First-principles data

1. LiInSi$_2$O$_6$ pyroxene, (001) slab, 5.1 Å thick: DFT-HSE06 surface formation energy 1.29 J/m2
2. LiNbO3-type ZnTiO3 (space group R3c), Ir substituting for Ti, 1 in 8: DFT-HSE06 (remark: doubtful: differences from other cells or methods may come from unequal k-meshes, smearings or other settings) highest spin moment of any atom 0.591 Bohr magnetons
3. Re2SSe2Te (space group P-1), sheet, 1 layer: r²SCAN+D3(BJ) ΔE$_f$ -0.37 eV atom⁻¹
4. Mn-Ru-In-Sn compound MnRu$_3$In$_4$Sn$_4$ (space group #75): MACE-MPA-0 (machine-learned potential) V/N 20.6 A^3/atom
5. Mg3V2O8 (space group R-3m): DFT-PBEsol bulk modulus B 119 GPa
6. Cu-Sn compound Cu$_8$Sn (space group #139), (110) slab, 11.0 Å thick: DFT-PBEsol DOS within ~0.2 eV of E$_F$ 0.336 states/eV per atom
7. strontium lanthanum silver germanide SrLaAg$_2$Ge$_2$ (space group #164), C$_{\mathrm{i}}^{0}$ defect, 24 atoms per supercell, pure elements as reference: DFT-r2SCAN (remark: doubtful: it includes the strain energy of another functional's geometry) formation enthalpy 1.89 eV
8. La-Ag-Ga compound La$_8$AgGa$_2$ (space group #2), Ga$_{\mathrm{i}}^{0}$ defect, cell size N$_{atoms}$ = 33: DFT-PBEsol (remark: doubtful: the average over energy may be far from the value at the Fermi level itself, and can even change the other way) DOS within ~0.4 eV of E$_F$ 1.098 states/eV per atom
9. lanthanum yttrium bismuth antimonide La$_3$Y$_2$Bi$_4$Sb (space group #44): vdW-DF-C09 (remark: doubtful: it includes the strain energy of another functional's geometry) energy relative to the composition-weighted average of La$_5$Bi$_4$Sb and Y$_5$Bi$_4$Sb in their Immm forms 19.61 meV atom⁻¹
10. ordered Sc$_2$S$_{0.5}$Te$_{2.5}$ (space group #12), (010) slab, 7.8 Å thick: HSE03 calculated band gap 0.64 eV
11. Ru-Ir compound RuIr$_4$ (space group #166), (10$\bar{1}$1) slab, 7.0 Å thick: DFT-r2SCAN vacuum work function 5.21 eV
12. Y7Ga3N2 (space group P2/m), Sn substituting for Ga (16-fold site), 1 in 6: DFT (LDA) (remark: doubtful: it includes the strain energy of another functional's geometry) energy of substitution -0.83 eV
13. Ni3Sn-type Ti$_3$In, Mo$_{\mathrm{Ti}}$ defect, 1 out of 18: PET-OMat-S (machine-learned potential) energy of substitution 0.23 eV
14. ordered ZnS$_{0.4}$Se$_{0.6}$ (space group #8), Fe$_{\mathrm{Zn}}$ defect (site 3 of 3), 1 out of 15: DFT-r2SCAN total spin moment per cell 4 Bohr magnetons, highest spin moment of any atom 3.391 Bohr magnetons
15. ThNAt (space group #129), O$_{\mathrm{N}}$ defect, 1 out of 8: r²SCAN+D3(BJ) unit-cell edge length a 4.118 Å, unit-cell parameter c 9.655 Å, average nearest-neighbor distance at the 4-coordinate dopant site 2.402 Å, change in cell volume per atom -0.975 %
16. titanium telluride TiTe (space group #129), 2D slab, 3-layer slab: HSE06+D3(BJ) vacuum work function 3.82 eV
17. ordered MoSe$_{0.5}$S$_{0.25}$Te$_{1.25}$ (space group #8): r²SCAN+rVV10 ΔE$_f$ -0.47 eV atom⁻¹
18. LaMn$_2$SiN (space group #63), Bi$_{\mathrm{Mn}}$ defect, 1 out of 12: DFT-r2SCAN (remark: not the ground state; doubtful) DOS within ~0.4 eV of E$_F$ 0.516 states/eV per atom, degree of spin polarisation around E$_F$ -4.54 %, total spin moment per cell 13.61 Bohr magnetons, highest spin moment of any atom 3.425 Bohr magnetons
19. Ta-Mo compound Ta$_3$Mo$_2$ (space group #139), Pb$_{\mathrm{Mo}}$ defect, 1 out of 10: HSE12 DOS within ~0.4 eV of E$_F$ 0.490 states/eV per atom
20. Te$_4$O$_9$ (space group #148), As$_{\mathrm{Te}}$ defect (6-fold site), 1 out of 8: EV93 calculated max. energy gap near E$_F$ 2.544 eV, calculated gap between the highest occupied and lowest unoccupied levels 0.000 eV
21. WVS2Te2 (space group P-6m2), In-on-vanadium substitution, on 1 of 4 sublattice sites: rev-vdW-DF2 energy of substitution 2.87 eV
22. copper cadmium oxide Cu$_2$CdO$_4$ (space group #88): AK13 calculated max. energy gap near E$_F$ 0.658 eV, calculated gap between the highest occupied and lowest unoccupied levels 0.658 eV
23. Nb-V compound Nb$_5$V (space group #12), (010) slab, 6.8 Å thick: DFT-PBEsol (remark: doubtful) DOS within ~0.2 eV of E$_F$ 1.333 states/eV per atom
24. Ti-Ni-Al compound Ti$_2$Ni$_2$Al (space group #127), (100) slab, 10.1 Å thick: HSE12s vacuum work function 3.86 eV
25. In4GaAl3N8 (space group Cm), neutral Al vacancy (site 2 of 3), 32-atom cell: PBEsol+SOC max. abs. orbital moment on a single atom 0.001 Bohr magnetons
26. KTiS2 (space group R3m): TM DOS within ~0.2 eV of E$_F$ 0.745 states/eV per atom, mean Fermi speed 2.644 10⁵ m/s
27. Ca2Ni (space group Cmcm), (001) surface, 6.0 Å film: DFT (LDA) DOS within ~0.2 eV of E$_F$ 0.662 states/eV per atom
28. titanium germanide Ti$_3$Ge$_2$ (space group #127), (100) slab, 13.5 Å thick: optB86b-vdW vacuum work function 4.05 eV
29. Ga4Al4As6BiSb (space group Pm): DFT-r2SCAN ΔE$_f$ -0.39 eV atom⁻¹
30. Ca3ZnO4 (space group Pmn21), neutral Zn-on-Ca antisite (site 1 of 2), 32-atom cell, from the pure elements: DFT-PBEsol formation enthalpy 3.33 eV
31. Ga$_2$SSe$_2$ (space group #8), (010) slab, 11.3 Å thick: PET-OMat-S+D3(BJ) (machine-learned potential) surface formation energy 0.47 J/m2
32. Hf$_9$Se$_2$S$_{16}$ (space group #12), dopants on nearby sites: HSE06+D3 minimum distance between the two selenium atoms 3.583 Å